Calculated properties

1. AlF$_{3}$, recoiling F atom, α-AlF$_{3}$ structure, PKA bonded to 2 Al, 176-atom cell, T = 0 K, PKA direction [0.7 0.3 -1 0.95], 28° off the closest bond direction, path passing 0.8 Å from the F atom 5.0 Å downstream, one run with E$_{PKA}$ = 42.8 eV: r²SCAN (remark: not checked against measurements) trajectory maximum of E$_{pot}$ − E$_{pot}$(perfect crystal) 27.78 eV
2. HfO$_{2}$, recoiling O atom, monoclinic P2_1/c baddeleyite structure with a < b < c and β = 99°, CN = 3 (Hf), 192-atom cell, 0 K, knock-on direction [1 -0.98 0.34], 17° off aiming at a bonded neighbour, line of flight 0.6 Å from the Hf atom 2.0 Å in front, one MD trajectory after a 42.8 eV recoil: RPBE on r2SCAN geometries (remark: not checked against measurements; the pseudopotentials are a few % off in the closest collision) trajectory maximum of E$_{pot}$ − E$_{pot}$(perfect crystal) 31.89 eV